crystal; case; theory; remark; result
gallium zinc oxide (amorphous, 1 Ga per 2 Zn); "Ga atom (bonded to 4 O; 3.58 Å from the defect) at interstitial H (charge -1; as H on metal; nearest metals Zn at 1.6 Å, Zn at 1.7 Å, Ga at 2.7 Å, Zn at 3.0 Å and Ga at 3.5 Å)"; LAK on r2SCAN geometries; "such values missed their lab check; a learned potential made the glass; usually not the lowest form at this charge; includes a lasting rearrangement of the glass"; ⁷¹Ga quadrupolar coupling constant C_Q -4.1 MHz
amorphous Ga-Zn oxide (Ga:Zn = 5:1); Ga atom (bonded to 4 O at 1.81 to 1.87 Å) (the highest in coupling of 3 such), defect-free, quenched sample 5; DFT (r2SCAN); "such values missed their lab check; a learned potential made the glass"; "⁷¹Ga quadrupolar coupling constant C_Q 12.6 MHz; asymmetry parameter of the nuclear quadrupole interaction 0.80"